* KCeS2 [R-3m]: r2SCAN+rVV10 and HSE06 ε<sub>∞</sub> 4.32, ionic contribution to the dielectric constant 6.50, optical refractive index 2.08, optical anisotropy Δn 0.252, normal-incidence reflectivity from ε<sub>∞</sub> 0.123, electronic part of the polarisability (α<sub>el</sub>) 14.0 Å³ per formula unit